- Pa-3 MgTe<sub>2</sub>(100) deposited on R-3m BaSiF<sub>6</sub>(10-10): r²SCAN+rVV10 work of separation 0.422 J m⁻², minimum distance across the interface d<sub>min</sub> 2.05 Å, dipole potential step across the interface 0.737 eV
- R-3c TeO<sub>3</sub>(01-12) deposited on Fm-3m KI(100): r²SCAN+rVV10 work of separation 0.785 J m⁻², minimum distance across the interface d<sub>min</sub> 2.45 Å, dipole potential step across the interface 3.95 eV
- R-3m KErTe2(10-14) on F-43m CdSe(110): r²SCAN+rVV10 work of separation 0.600 J m⁻², minimum distance across the interface d<sub>min</sub> 2.85 Å, dipole potential step across the interface -0.648 eV
- Fm-3m Pt(111) on P-3m1 TiSe2(0001): r²SCAN+rVV10 work of separation 1.17 J m⁻², minimum distance across the interface d<sub>min</sub> 2.51 Å, junction contact potential 0.238 eV
- Ibam SiS2(110) on Fd-3m Si(100): r²SCAN+rVV10 work of separation 0.237 J m⁻², minimum distance across the interface d<sub>min</sub> 2.60 Å, dipole potential step across the interface -0.729 eV
- Cc Cu2GeS3(010) on Pm-3m SrZrO3(110): r²SCAN+rVV10 work of separation 1.15 J m⁻², minimum distance across the interface d<sub>min</sub> 1.79 Å, dipole potential step across the interface 1.33 eV
- TiAl(101) on a KBr(001) (rock salt type) substrate: r²SCAN+rVV10 (remark: this method failed a lab check: a work of adhesion's change between two substrates) work of separation 0.480 J m⁻², work of adhesion (limited to the metal's work of cohesion) 0.482 J m⁻², Young–Dupré contact angle 140 °
- Fd-3m MgSc<sub>2</sub>S<sub>4</sub>(110) deposited on Fd-3m Si(110): r²SCAN+rVV10 work of separation 1.26 J m⁻², minimum distance across the interface d<sub>min</sub> 2.12 Å, dipole potential step across the interface -0.548 eV
- P-4m2 AlGaAs2(100) [zincblende (110)] on P21/c SrNb2O6(010), fit 2: r²SCAN+rVV10 work of separation 0.794 J m⁻², minimum distance across the interface d<sub>min</sub> 1.83 Å, dipole potential step across the interface 1.38 eV
- Fm-3m LaP(100) deposited on Pm-3m SrTiO<sub>3</sub>(100): r²SCAN+rVV10 work of separation 0.984 J m⁻², minimum distance across the interface d<sub>min</sub> 2.42 Å, dipole potential step across the interface -0.0545 eV
- Fm-3m SnF<sub>3</sub>(111) deposited on P-31m InSiTe<sub>3</sub>(0001): r²SCAN+rVV10 work of separation 0.160 J m⁻², minimum distance across the interface d<sub>min</sub> 3.11 Å, dipole potential step across the interface 0.583 eV
- F-43m GaP(100) deposited on P4/nmm CaHCl(001): r²SCAN+rVV10 work of separation 0.453 J m⁻², minimum distance across the interface d<sub>min</sub> 2.83 Å, dipole potential step across the interface 0.329 eV
- I4/mmm ZrAl<sub>3</sub>(001) deposited on Fm-3m Cu(111), coincidence cell 3: r²SCAN+rVV10 work of separation 3.20 J m⁻², minimum distance across the interface d<sub>min</sub> 2.36 Å, junction contact potential -0.618 eV
- Pnma HfSi(210) deposited on P6<sub>3</sub>/mcm Ta<sub>5</sub>N<sub>6</sub>(10-10): r²SCAN+rVV10 work of separation 3.95 J m⁻², minimum distance across the interface d<sub>min</sub> 2.28 Å, junction contact potential 0.177 eV
- R-3c Al<sub>2</sub>O<sub>3</sub>(01-12) deposited on Fm-3m Na<sub>2</sub>S(111), coincidence cell 2: r²SCAN+rVV10 work of separation 0.474 J m⁻², minimum distance across the interface d<sub>min</sub> 2.29 Å, dipole potential step across the interface 1.61 eV
- Fd-3m MgCu<sub>2</sub>(100) deposited on I4/mmm TaNi<sub>2</sub>(001): r²SCAN+rVV10 work of separation 3.34 J m⁻², minimum distance across the interface d<sub>min</sub> 2.24 Å, junction contact potential -0.909 eV
- F-43m ZrCoBi(100) deposited on I-42d AgGaSe<sub>2</sub>(101), coincidence cell 2: r²SCAN+rVV10 work of separation 1.45 J m⁻², minimum distance across the interface d<sub>min</sub> 2.26 Å, dipole potential step across the interface -1.37 eV
- P4<sub>2</sub>/nmc Nb<sub>4</sub>O<sub>5</sub>(100) deposited on P-4m2 AlInP<sub>2</sub>(100) [zincblende (110)]: r²SCAN+rVV10 (remark: this method failed a lab check: work of separation) work of separation 2.25 J m⁻²
- Fd-3m LaMg<sub>2</sub>(100) deposited on P4/mmm BaNb<sub>4</sub>O<sub>6</sub>(001): r²SCAN+rVV10 work of separation 2.27 J m⁻², minimum distance across the interface d<sub>min</sub> 2.15 Å, junction contact potential 0.0841 eV
- P6/mmm HfB<sub>2</sub>(0001) deposited on Aem2 Bi<sub>2</sub>TeO<sub>5</sub>(100): r²SCAN+rVV10 (remark: this method failed a lab check: work of separation) work of separation 3.79 J m⁻²
- Fm-3m TiN(100) deposited on C2/c Li<sub>3</sub>TaO<sub>4</sub>(001): r²SCAN+rVV10 (remark: this method failed a lab check: work of separation) work of separation 2.51 J m⁻²
- I4/mmm Y<sub>2</sub>BiO<sub>2</sub>(101) deposited on Cmcm CaAg(010): r²SCAN+rVV10 work of separation 1.35 J m⁻², minimum distance across the interface d<sub>min</sub> 2.24 Å, junction contact potential 1.09 eV
- P6<sub>3</sub>/mmc WS<sub>2</sub>(0001) deposited on P-3m1 Mg<sub>3</sub>Sb<sub>2</sub>(01-11), coincidence cell 3: r²SCAN+rVV10 work of separation 0.176 J m⁻², minimum distance across the interface d<sub>min</sub> 3.39 Å, dipole potential step across the interface 0.198 eV
- F-43m AlAs(100) deposited on F-43m ZnTe(110): r²SCAN+rVV10 work of separation 0.627 J m⁻², minimum distance across the interface d<sub>min</sub> 2.42 Å, dipole potential step across the interface -0.129 eV
- P-62m Pd<sub>2</sub>Si(10-10) deposited on I4<sub>1</sub>/a BaAu<sub>2</sub>O<sub>4</sub>(100): r²SCAN+rVV10 (remark: this method failed a lab check: work of separation) work of separation 3.24 J m⁻²
- Cmc2<sub>1</sub> Bi<sub>2</sub>GeO<sub>5</sub>(110) deposited on I-42d ZnGeAs<sub>2</sub>(110): r²SCAN+rVV10 work of separation 1.01 J m⁻², minimum distance across the interface d<sub>min</sub> 1.80 Å, dipole potential step across the interface -2.07 eV
- Pm-3m NiAl(110) deposited on I4/mmm Sr<sub>4</sub>As<sub>2</sub>O(001): r²SCAN+rVV10 (remark: this method failed a lab check: work of separation) work of separation 0.952 J m⁻²
- P63/mmc C(0001) on Pa-3 SrN2O6(111): r²SCAN+rVV10 (remark: this method failed a lab check: work of separation) work of separation 0.173 J m⁻²
- P4mm BaTiO<sub>3</sub>(100) deposited on I-42m Cu<sub>2</sub>ZnSiTe<sub>4</sub>(110): r²SCAN+rVV10 work of separation 0.494 J m⁻², minimum distance across the interface d<sub>min</sub> 1.91 Å, dipole potential step across the interface -0.694 eV
- P-3m1 CaCd<sub>2</sub>P<sub>2</sub>(10-11) deposited on I-42d CuInS<sub>2</sub>(101): r²SCAN+rVV10 work of separation 0.610 J m⁻², minimum distance across the interface d<sub>min</sub> 2.25 Å, dipole potential step across the interface -0.791 eV
- P2<sub>1</sub> Te<sub>2</sub>O<sub>5</sub>(100) deposited on P4<sub>2</sub>/mnm SnO<sub>2</sub>(100), coincidence cell 2: r²SCAN+rVV10 work of separation 1.57 J m⁻², minimum distance across the interface d<sub>min</sub> 1.87 Å, dipole potential step across the interface 0.373 eV
- Fm-3m Cu(100) on Fm-3m Fe3Si(100): r²SCAN+rVV10 work of separation 3.22 J m⁻², minimum distance across the interface d<sub>min</sub> 2.38 Å, junction contact potential 0.327 eV